Computed values

We ran r2SCAN+rVV10 on a two-dimensional (2D) nanosheet of orthorhombic MnCrAl2O4Cl4 (Fmm2) (layer count 1) and found that its highest spin magnetic moment among all atomic sites is 3.297 Bohr magnetons.
When the (11-20) hexagonal Cs2TiPCl surface (P-6m2) (t_film = 6.4 Å) is calculated with DFT-r2SCAN, the highest spin magnetic moment among all atomic sites is 0.783 Bohr magnetons.